compound & system & theory & remark & lower bound on log10(r$_{uptake}$ on Cu(111) / r$_{uptake}$ on SiO$_2$) at 250 °C & upper limit of log10 of the uptake rate on Cu(111) over that on SiO$_2$ at 250 °C \\
\hline
clean Cu(111) vs. amorphous SiO$_2$ with 4.1 OH/nm² & initial uptake of HfI4 after the inhibitor 3-hexyne (100 Pa; a full layer wherever it stays), precursor partial pressure 10 Pa & transition-state theory on rev-vdW-DF2//r2SCAN+rVV10 (no better than guessing on published processes) & this method missed its lab check on sticking probabilities; first steps on ideal surfaces, not a film's selectivity; one patch of a glass that a learned potential made; the limits are for a further step that takes 1 s or no time; the reference surface relaxed to a lower form; the slab has a lower form; this approach missed its lab check on selectivity; uptake on Cu(111) is rough & -9.7 & 0.0 \\